[DFT (r2SCAN)] GdScSi (space group I4/mmm): abs(CQ) for Sc = 11.2 MHz, position of the highest-frequency peak in the scandium NQR spectrum = 2.19 MHz, zz component of the Si electric-field-gradient tensor in its principal axis system = -0.37 ×10²¹ V/m², Si quadrupolar asymmetry parameter ηQ = 0.00
[DFT (r2SCAN)] MgIn2F4 (space group C2/c): abs(CQ) for In = 163 MHz, position of the highest-frequency peak in the indium NQR spectrum = 26.7 MHz
[DFT (r2SCAN)] Sr2Pd3Al4Ge (space group P-4m2): abs(CQ) for Ge = 56.3 MHz, position of the highest-frequency peak in the germanium NQR spectrum = 9.38 MHz
[DFT (r2SCAN)] Sr2Mg(OH)6 (space group P2_1/c): abs(CQ) for Mg = 7.66 MHz, position of the highest-frequency peak in the magnesium NQR spectrum = 2.15 MHz
[r2SCAN+rVV10] Ba2SrBi2 (space group Ibam): abs(CQ) for Sr = 30.8 MHz, position of the highest-frequency peak in the strontium NQR spectrum = 5.03 MHz, zz component of the Bi electric-field-gradient tensor in its principal axis system = -7.28 ×10²¹ V/m², Bi quadrupolar asymmetry parameter ηQ = 0.15, abs(CQ) for Bi = 74.3 MHz, position of the highest-frequency peak in the bismuth NQR spectrum = 12.4 MHz
[DFT (r2SCAN)] BaSrSnGe (space group Amm2): abs(CQ) for Ge = 59.5 MHz, position of the highest-frequency peak in the germanium NQR spectrum = 9.75 MHz
[DFT (r2SCAN)] HfPd2Au4 (space group C2/m): abs(CQ) for Pd = 90.5 MHz, position of the highest-frequency peak in the palladium NQR spectrum = 27.0 MHz
[r2SCAN+U] NiHfAsO6 (space group P4_2nm): abs(CQ) for Hf = 1407 MHz, position of the highest-frequency peak in the hafnium NQR spectrum = 301 MHz, zz component of the As electric-field-gradient tensor in its principal axis system = 4.61 ×10²¹ V/m², As quadrupolar asymmetry parameter ηQ = 0.75, abs(CQ) for As = 34.7 MHz, position of the highest-frequency peak in the arsenic NQR spectrum = 18.9 MHz
[r2SCAN+rVV10] C5H7NO5S (space group P2_1/c): abs(CQ) for S = 15.1 MHz, position of the highest-frequency peak in the sulfur NQR spectrum = 7.60 MHz
[r2SCAN+rVV10] CsCuHfSe2S (space group Cmcm): abs(CQ) for Cu = 11.1 MHz, position of the highest-frequency peak in the copper NQR spectrum = 5.85 MHz, zz component of the Hf electric-field-gradient tensor in its principal axis system = -4.04 ×10²¹ V/m², Hf quadrupolar asymmetry parameter ηQ = 0.88, abs(CQ) for Hf = 329 MHz, position of the highest-frequency peak in the hafnium NQR spectrum = 64.7 MHz
[DFT (r2SCAN)] Ni2Pd (space group I4/mmm): abs(CQ) for Pd = 22.6 MHz, position of the highest-frequency peak in the palladium NQR spectrum = 6.78 MHz
[DFT (r2SCAN)] Ti2Ta3Ru (space group P6_3/mmc): abs(CQ) for Ta = 645 MHz, position of the highest-frequency peak in the tantalum NQR spectrum = 138 MHz, zz component of the Ru electric-field-gradient tensor in its principal axis system = 5.03 ×10²¹ V/m², Ru quadrupolar asymmetry parameter ηQ = 0.00, abs(CQ) for Ru = 56.0 MHz, position of the highest-frequency peak in the ruthenium NQR spectrum = 16.8 MHz